DFT results

[r2SCAN] B-doped layered hexagonal AlN (16.7% of cation sites, layers held flat), ε_xx = ε_yy = +3% referred to the wurtzite phase's (0001) plane, one SQS realization, Al40B8N48 (remark: not checked against measurements): lattice constant a = 3.112 Å, lattice constant c = 4.565 Å